{"compound": "the gas-phase reaction Y(NEt2)3 + NH3 → Y(NH2)(NEt2)2 + HNEt2", "method": "transition-state theory on ωB97M(2)//PBE0-D3(BJ)", "remark": "not checked against measurements; the saddle lies below the separated products; the reactants first form a complex; the barrier from the reactants' complex may be much higher", "decadic logarithm of the rate per molecule (s⁻¹) at T = 400 °C with 100 Pa of the co-reactant": 6.6}
{"compound": "gas-phase reaction W(OEt)6 + H2O → W(OH)(OEt)5 + EtOH", "method": "transition-state theory on ωB97M(2)//PBE0-D3(BJ)", "remark": "not checked against measurements; the barrier from the reactants' complex may be much higher", "decadic logarithm of the rate per molecule (s⁻¹) at T = 200 °C with 100 Pa of the co-reactant": -6.3, "decadic logarithm of the rate per molecule (s⁻¹) at T = 300 °C with 100 Pa of the co-reactant": -5.0, "decadic logarithm of the rate per molecule (s⁻¹) at T = 400 °C with 100 Pa of the co-reactant": -4.1}
{"compound": "the gas-phase reaction Co(MeCp)2 + H2 → Co(MeCp)H + MeCpH", "method": "transition-state theory on r2SCAN-D4//PBE0-D3(BJ)", "remark": "not checked against measurements; the saddle lies below the separated products; a ground state's spin is unsure; the products need a change of spin; oxidative addition wasn't searched", "decadic logarithm of the rate per molecule (s⁻¹) at T = 200 °C with 100 Pa of the co-reactant": -10.8, "decadic logarithm of the rate per molecule (s⁻¹) at T = 300 °C with 100 Pa of the co-reactant": -7.6, "decadic logarithm of the rate per molecule (s⁻¹) at T = 400 °C with 100 Pa of the co-reactant": -5.9}
{"compound": "the gas-phase reaction MoH6 + NH3 → MoH5(NH2) + H2", "method": "transition-state theory on PBE0-D3(BJ)", "remark": "not checked against measurements; the reactants first form a complex; the barrier from the reactants' complex may be much higher", "decadic logarithm of the rate per molecule (s⁻¹) at T = 200 °C with 100 Pa of the co-reactant": 6.4, "decadic logarithm of the rate per molecule (s⁻¹) at T = 300 °C with 100 Pa of the co-reactant": 5.9, "decadic logarithm of the rate per molecule (s⁻¹) at T = 400 °C with 100 Pa of the co-reactant": 5.6}
{"compound": "gas-phase reaction Cu(hfac)2 + H2 → CuH(hfac) + Hhfac", "system": "hfac: hexafluoroacetylacetonato", "method": "transition-state theory on ωB97M(2)//PBE0-D3(BJ)", "remark": "not checked against measurements; the saddle lies below the separated products; oxidative addition wasn't searched", "decadic logarithm of the rate per molecule (s⁻¹) at T = 200 °C with 100 Pa of the co-reactant": -9.6, "decadic logarithm of the rate per molecule (s⁻¹) at T = 300 °C with 100 Pa of the co-reactant": -7.1, "decadic logarithm of the rate per molecule (s⁻¹) at T = 400 °C with 100 Pa of the co-reactant": -5.3}
{"compound": "gas-phase reaction Si(NCO)4 + NH3 → Si(NCO)3(NH2) + HNCO", "method": "transition-state theory on ωB97M-V//PBE0-D3(BJ)", "remark": "not checked against measurements; the barrier from the reactants' complex may be much higher", "decadic logarithm of the rate per molecule (s⁻¹) at T = 200 °C with 100 Pa of the co-reactant": -9.2, "decadic logarithm of the rate per molecule (s⁻¹) at T = 300 °C with 100 Pa of the co-reactant": -7.3, "decadic logarithm of the rate per molecule (s⁻¹) at T = 400 °C with 100 Pa of the co-reactant": -5.9}
{"compound": "gas-phase reaction TiBr4 + H2 → TiHBr3 + HBr", "method": "transition-state theory on ωB97M-V//PBE0-D3(BJ)", "remark": "not checked against measurements", "decadic logarithm of the rate per molecule (s⁻¹) at T = 200 °C with 100 Pa of the co-reactant": -13.5, "decadic logarithm of the rate per molecule (s⁻¹) at T = 300 °C with 100 Pa of the co-reactant": -10.3, "decadic logarithm of the rate per molecule (s⁻¹) at T = 400 °C with 100 Pa of the co-reactant": -8.1}
{"compound": "gas-phase reaction BBr3 + H2S → BBr2(SH) + HBr", "method": "transition-state theory on ωB97M(2)//PBE0-D3(BJ)", "remark": "not checked against measurements; the barrier from the reactants' complex may be much higher", "decadic logarithm of the rate per molecule (s⁻¹) at T = 200 °C with 100 Pa of the co-reactant": -5.9, "decadic logarithm of the rate per molecule (s⁻¹) at T = 300 °C with 100 Pa of the co-reactant": -4.4, "decadic logarithm of the rate per molecule (s⁻¹) at T = 400 °C with 100 Pa of the co-reactant": -3.2}